First-principles data

Hf-Nb-W-Zr-O glass (cation ratio Hf:Nb:W:Zr = 31:25:23:21) by r²SCAN+rVV10 (remark: a learned potential made the glass; the cells have voids) -> mean Z*_Hf 5.27 e, mean Z*_Nb 5.64 e, mean Z*_O -2.34 e, mean Z*_W 5.69 e, mean Z*_Zr 5.32 e
Si<sub>37.3</sub>La<sub>2.8</sub>O<sub>22.2</sub>N<sub>37.7</sub> glass by r²SCAN+rVV10 (remark: a learned potential made the glass) -> mean Z*_La 3.96 e, mean Z*_N -2.34 e, mean Z*_O -1.97 e, mean Z*_Si 3.24 e
germanium-arsenic-selenium glass (23 at.% Ge, 9 at.% As and 68 at.% Se) by r²SCAN+rVV10 (remark: a learned potential made the glass) -> mean Z*_As 1.70 e, mean Z*_Ge 2.40 e, mean Z*_Se -1.03 e
Bi-Nb-Ti-O glass (cation ratio Bi:Nb:Ti = 68:20:12) by r²SCAN+rVV10 (remark: a learned potential made the glass) -> mean Z*_Bi 4.21 e, mean Z*_Nb 5.80 e, mean Z*_O -2.61 e, mean Z*_Ti 4.90 e
ZTO glass (Sn:Zn = 64:36) by r²SCAN+rVV10 (remark: a learned potential made the glass) -> mean Z*_O -2.06 e, mean Z*_Sn 4.05 e, mean Z*_Zn 2.22 e
Si-Mg-Al-O glass (cation ratio Si:Mg:Al = 59:33:8) by r²SCAN+rVV10 (remark: a learned potential made the glass) -> mean Z*_Al 2.70 e, mean Z*_Mg 2.05 e, mean Z*_O -1.67 e, mean Z*_Si 3.11 e
Si-Mg-O glass (cation ratio Si:Mg = 75:25) by r²SCAN+rVV10 (remark: a learned potential made the glass) -> mean Z*_Mg 2.01 e, mean Z*_O -1.65 e, mean Z*_Si 3.18 e
Si<sub>25.4</sub>Ca<sub>7.5</sub>B<sub>4.5</sub>O<sub>57.6</sub>N<sub>5</sub> glass by r²SCAN+rVV10 (remark: a learned potential made the glass) -> mean Z*_B 2.19 e, mean Z*_Ca 2.34 e, mean Z*_N -1.98 e, mean Z*_O -1.70 e, mean Z*_Si 3.17 e
amorphous La54Y24Al22 oxynitride with 39% N by r²SCAN+rVV10 (remark: a learned potential made the glass) -> mean Z*_Al 2.48 e, mean Z*_La 3.94 e, mean Z*_N -3.11 e, mean Z*_O -2.60 e, mean Z*_Y 3.54 e
Si<sub>30.5</sub>Mg<sub>9.1</sub>O<sub>41.1</sub>N<sub>19.3</sub> glass by r²SCAN+rVV10 (remark: a learned potential made the glass) -> mean Z*_Mg 2.08 e, mean Z*_N -2.13 e, mean Z*_O -1.79 e, mean Z*_Si 3.15 e
germanium-antimony-tellurium-selenium glass (10 at.% Ge, 21 at.% Sb, 59 at.% Te and 10 at.% Se) by r²SCAN+rVV10 (remark: a learned potential made the glass) -> mean Z*_Ge 2.39 e, mean Z*_Sb 3.75 e, mean Z*_Se -2.38 e, mean Z*_Te -1.33 e
Si-Zn-Zr-O glass (cation ratio Si:Zn:Zr = 64:23:13) by r²SCAN+rVV10 (remark: a learned potential made the glass) -> mean Z*_O -1.79 e, mean Z*_Si 3.31 e, mean Z*_Zn 2.03 e, mean Z*_Zr 4.44 e
germanium-tellurium-selenium glass (24 at.% Ge, 44 at.% Te and 32 at.% Se) by r²SCAN+rVV10 (remark: a learned potential made the glass) -> mean Z*_Ge 2.38 e, mean Z*_Se -1.58 e, mean Z*_Te -0.14 e
arsenic-sulfur glass (23 at.% As and 77 at.% S) by r²SCAN+rVV10 (remark: a learned potential made the glass) -> mean Z*_As 1.71 e, mean Z*_S -0.52 e
Hf-Sr-O glass (cation ratio Hf:Sr = 57:43) by r²SCAN+rVV10 (remark: a learned potential made the glass) -> mean Z*_Hf 4.54 e, mean Z*_O -2.34 e, mean Z*_Sr 2.53 e
gallium-silicon-tellurium glass (30 at.% Ga, 11 at.% Si and 59 at.% Te) by r²SCAN+rVV10 (remark: a learned potential made the glass) -> mean Z*_Ga 2.30 e, mean Z*_Si 1.46 e, mean Z*_Te -1.44 e
amorphous Al44Y23Hf19Ti14 oxide by r²SCAN+rVV10 (remark: a learned potential made the glass) -> mean Z*_Al 2.89 e, mean Z*_Hf 4.70 e, mean Z*_O -2.19 e, mean Z*_Ti 4.36 e, mean Z*_Y 3.83 e
germanium-phosphorus-tellurium-selenium glass (5 at.% Ge, 15 at.% P, 45 at.% Te and 35 at.% Se) by r²SCAN+rVV10 (remark: a learned potential made the glass) -> mean Z*_Ge 2.63 e, mean Z*_P 1.08 e, mean Z*_Se -1.34 e, mean Z*_Te 0.43 e
Zn/Hf-doped In<sub>2</sub>O<sub>3</sub> glass (18 cation % Zn and 6 cation % Hf) by r²SCAN+rVV10 (remark: a learned potential made the glass) -> mean Z*_Hf 4.93 e, mean Z*_In 3.27 e, mean Z*_O -2.20 e, mean Z*_Zn 2.16 e
amorphous La27Te73 oxide by r²SCAN+rVV10 (remark: a learned potential made the glass) -> mean Z*_La 4.37 e, mean Z*_O -2.14 e, mean Z*_Te 3.85 e
Zr-Hf-La-O glass (cation ratio Zr:Hf:La = 52:25:23) by r²SCAN+rVV10 (remark: a learned potential made the glass) -> mean Z*_Hf 4.89 e, mean Z*_La 4.28 e, mean Z*_O -2.57 e, mean Z*_Zr 5.07 e
Si<sub>0.108</sub>B<sub>0.452</sub>C<sub>0.441</sub>:H glass (7 at.% H, mass density 2.721 g cm⁻³) by r²SCAN+rVV10 (remark: a learned potential made the glass; the glass is under strong stress) -> mean Z*_B 1.49 e, mean Z*_C -2.23 e, mean Z*_H -0.07 e, mean Z*_Si 2.93 e
Si-La-Ti-Al-O glass (cation ratio Si:La:Ti:Al = 50:21:19:10) by r²SCAN+rVV10 (remark: a learned potential made the glass) -> mean Z*_Al 2.84 e, mean Z*_La 4.05 e, mean Z*_O -1.95 e, mean Z*_Si 3.39 e, mean Z*_Ti 4.16 e
Ta-Al-Nb-O glass (cation ratio Ta:Al:Nb = 51:31:18) by r²SCAN+rVV10 (remark: a learned potential made the glass) -> mean Z*_Al 3.25 e, mean Z*_Nb 5.64 e, mean Z*_O -2.27 e, mean Z*_Ta 5.81 e